DFT results

Sn₂La₂O₇ pyrochlore, Fe atom occupying a Sn lattice site, sublattice concentration 1/8; r2SCAN meta-GGA; ΔE_sub 2.37 eV